{"compound": "Cs2PtF4Cl2", "space_group": "I4/mmm", "method": "PET-MAD-S 1.6+D3(BJ) (machine-learned potential)", "volume [Å³ per atom]": 22.1}
{"compound": "Heusler TiRu2Al", "space_group": "Fm-3m", "method": "OFR2", "volume [Å³ per atom]": 13.7}
{"compound": "trigonal HfZrPtSe6", "space_group": "P3m1", "system": "+0.5% biaxial strain in the (0001) plane", "method": "r2SCAN+rVV10", "volume [Å³ per atom]": 24.3}
{"compound": "monoclinic Ca2In3GaTe8", "space_group": "Pm", "system": "+2.4% biaxial strain in the (010) plane", "method": "PET-OMat-S (machine-learned potential)", "volume [Å³ per atom]": 35.8}